Simulation summary

| compound | symmetry | theory | mean distance from the S site to its 2 nearest neighbours [Å] |
|---|---|---|---|
| Ga1 S5 Sr1 Ta1 | C2/c, No. 15 | r²SCAN | 2.374 |